Compound & Space group & Functional & Formation energy from the elements [eV/atom] \\
\hline
cubic Al₂₀V₂La & Fd3̄m & GGA-PBEsol & -0.21 \\